Compound; System; Method; Result
second TS of NH₃-promoted hydrolytic In–As bond scission in aqueous In(OH)₂(H₂O)-AsH₂ (a molecular model of InAs); "3 further explicit waters, etchant at 1 mol/L, a path on which the metal first binds the new group; at this point: 3 H transfers"; ωB97M-V/SMD//B3LYP-D4; "Wiberg bond index of the In–As bond to the leaving group 0.69; intrinsic atomic orbital partial charge on the central indium atom 1.37 e; intrinsic atomic orbital (IAO) charge of the departing arsenic -0.01 e"
transition state 1 in the aqueous-phase In–As scission of the InAs model cluster In(OH)₂(H₂O)-AsH₂ by HCl; "3 further explicit waters, etchant at 1 mol/L, its parts already together, a path on which the metal first binds the new group; at this point: In-Cl forms"; ωB97M-V/SMD//B3LYP-D4; "Wiberg bond index of the In–As bond to the leaving group 0.99; intrinsic atomic orbital partial charge on the central indium atom 1.24 e; intrinsic atomic orbital (IAO) charge of the departing arsenic -0.10 e; bond order (Wiberg) of the nascent In–Cl bond 0.25"
first transition state for cleavage of the In–As bond in the InAs cluster model In(OH)₂(H₂O)-AsH₂ by HF₂⁻ in aqueous solution; "3 further explicit waters, etchant at 1 mol/L, a path on which the metal first binds the new group; at this point: In-F forms"; ωB97M-V/SMD//B3LYP-D4; "Wiberg bond index of the In–As bond to the leaving group 0.99; intrinsic atomic orbital partial charge on the central indium atom 1.30 e; intrinsic atomic orbital (IAO) charge of the departing arsenic -0.12 e; bond order (Wiberg) of the nascent In–F bond 0.13"
the third transition state in the aqueous cleavage of the In-As bond of In(OH)2(H2O)-AsH2 (a cluster model of InAs) by HF2⁻; "3 further explicit waters, etchant at 1 mol/L, a path on which the metal first binds the new group; at this point: In-F forms"; ωB97M-V/SMD//B3LYP-D4; "Wiberg bond index of the In–As bond to the leaving group 0.56; intrinsic atomic orbital partial charge on the central indium atom 1.45 e; intrinsic atomic orbital (IAO) charge of the departing arsenic 0.32 e; bond order (Wiberg) of the nascent In–F bond 0.06"